Calculated properties

- tetragonal Al4In5P9 (I-4m2): r2SCAN+rVV10 mean atomic volume 23.1 Å³/atom
- tetragonal HgLu3Tl3Zr (P4mm): DFT (r2SCAN) mean atomic volume 24.1 Å³/atom
- orthorhombic Ga12N14O2Zn5 (Imm2): HSEsol mean atomic volume 12.9 Å³/atom
- orthorhombic niobium digermanide (Pnma): DFT (r2SCAN) mean atomic volume 17.0 Å³/atom